PBE0-D3(BJ) gives the gas-phase reaction HfCp(NMe2)3 → Hf(NMe2)3 + Cp a shortest Hf-C distance to the leaving ligand in the reactant of 2.515 Å, a longest Hf-C distance to the leaving ligand in the reactant of 2.555 Å, a total Wiberg-Mayer bond order to the leaving ligand of 1.02, a Bader charge on the leaving ligand in the reactant of -0.59 e and an electronic dissociation energy to unrelaxed fragments of 475 kJ/mol.
PBE0-D3(BJ) gives the gas-phase reaction Hf(MeCp)2Me(OMe) → Hf(MeCp)Me(OMe) + MeCp a shortest Hf-C distance to the leaving ligand in the reactant of 2.500 Å, a longest Hf-C distance to the leaving ligand in the reactant of 2.554 Å, a total Wiberg-Mayer bond order to the leaving ligand of 1.14, a Bader charge on the leaving ligand in the reactant of -0.54 e and an electronic dissociation energy to unrelaxed fragments of 469 kJ/mol.